- TaMoCo3Ni3 (No. 38): r2SCAN+rVV10 electronic density of states near the Fermi level (within about 0.2 eV) 0.623 states/eV per atom
- FeCo2Ga (No. 225): PBEsol electronic density of states near the Fermi level (within about 0.2 eV) 0.286 states/eV per atom, mean carrier speed at the Fermi energy 5.955 10⁵ m/s, electron spin polarization in an energy window around EF 51.26 %, isotropic shear modulus μ (Hill approximation) 96.55 GPa, VRH-averaged elastic modulus E 252.2 GPa, single-crystal elastic constant C11 284.5 GPa